Computed values

Task: estimate the r2SCAN+rVV10 result for rutile RuO$_{2}$(100)/cubic CaO(100).
Answer: shortest interatomic distance across the interface 2.39 Å and interface dipole Δ 1.49 eV

Q: What does r2SCAN+rVV10 give for hexagonal YCu$_{5}$(0001)/hexagonal BN(0001)?
A: The shortest interatomic distance across the interface is 2.90 Å and the interface dipole Δ is 1.37 eV.

Q: What does r2SCAN+rVV10 give for P63/mmc Ru(10-11) on P4/nmm LaCuOSe(101)?
A: The shortest interatomic distance across the interface is 2.07 Å and the interface dipole Δ is 1.34 eV.

Q: What does r2SCAN+rVV10 give for cubic Ir(111)/wurtzite-derived Zn$_{2}$PN$_{3}$(100)?
A: The shortest interatomic distance across the interface is 2.20 Å and the interface dipole Δ is 1.38 eV.

Task: estimate the r2SCAN+rVV10 result for hexagonal Zr$_{3}$Al$_{3}$C$_{5}$(0001)/cubic AlSb(111)A, coincidence cell 2.
Answer: shortest interatomic distance across the interface 2.14 Å and interface dipole Δ -0.916 eV

Q: What does r2SCAN+rVV10 give for α-Al(100)/tetragonal LaOCl(001)?
A: The shortest interatomic distance across the interface is 3.27 Å and the interface dipole Δ is 0.266 eV.

Q: What does r2SCAN+rVV10 give for Cmce Ga(111) on F-43m BeS(110)?
A: The shortest interatomic distance across the interface is 2.33 Å and the interface dipole Δ is -0.0536 eV.

Q: What does r2SCAN+rVV10 give for cubic LiBr(100)/orthorhombic SrBi$_{2}$Ta$_{2}$O$_{9}$(100)?
A: The shortest interatomic distance across the interface is 1.93 Å.

Task: estimate the r2SCAN+rVV10 result for body-centered tetragonal In(001)/orthorhombic Cd$_{2}$GeAs$_{4}$(001).
Answer: shortest interatomic distance across the interface 2.75 Å and interface dipole Δ -0.684 eV

Task: estimate the r2SCAN+rVV10 result for a P6_3/mmc Ti(10-10)/P6_3/mmc BaNiO3(10-10) junction.
Answer: shortest interatomic distance across the interface 1.84 Å and interface dipole Δ 1.52 eV

Task: estimate the r2SCAN+rVV10 result for β-MoTe$_{2}$(001)/trigonal BaMg$_{2}$Sb$_{2}$(0001), coincidence cell 2.
Answer: shortest interatomic distance across the interface 2.96 Å and interface dipole Δ 0.525 eV

Task: estimate the r2SCAN+rVV10 result for cubic VN(100)/rock-salt MgO(100), coincidence cell 2.
Answer: shortest interatomic distance across the interface 2.54 Å and interface dipole Δ 0.524 eV